{"formula": "trimethylsilylated α-cristobalite SiO₂(101) (2.4 OSiMe3/nm², 2.4 OH/nm²)", "case": "C atom (in a molecule with no bond to the surface; bonded to 2 N) of intact adsorbed 1,3-dimethylimidazol-2-ylidene, adsorption density 0.61 nm⁻²", "xc": "PBEsol ΔSCF on r2SCAN+rVV10 geometries", "remark": "its lab check passed, but had no case like this; one of several forms of this termination", "core-level C 1s binding energy (from the vacuum level of the adsorbate-free surface, calibrated to one measured line) [eV]": 290.36}